Calculated properties

1. excess helium atom in a-Ta4N5, in one cell, at the highest saddle of the easiest endless path, with nearby atoms Ta 1.88, N 2.10, Ta 2.11, Ta 2.28 Å away, without zero-point energy: RPBE on rescaled r2SCAN geometries (remark: not checked against measurements; for H in metallic glasses such barriers are mostly above the measured ones; a learned potential made the glass) activation energy of permeation per atom, from He gas 4.10 eV, diffusivity activation energy (Ea) 3.32 eV
2. an extra Cl atom in amorphous Ta50C25N25, mean over cells, without zero-point energy: PBEsol on rescaled r2SCAN geometries (remark: not checked against measurements; for H in metallic glasses such barriers are mostly above the measured ones; a learned potential made the glass) permeation activation energy EP per atom with respect to Cl2 gas 3.56 eV
3. an extra O atom in amorphous Ru50Zr50, in one cell, at the highest saddle of the easiest endless path, with nearby atoms Zr 2.04, Zr 2.04, Ru 2.06 Å away, without zero-point energy: r2SCAN (remark: not checked against measurements; for H in metallic glasses such barriers are mostly above the measured ones; a learned potential made the glass) energy barrier to permeation per permeating atom measured from gas-phase O2 (S = 1) -2.87 eV